Computed values

compound & space group & method & NN Y–S separation [angstrom] & NN Ag–Y separation [angstrom] \\
\hline
monoclinic Y5AgS4 & C2/m & r²SCAN & 2.74 & 2.85 \\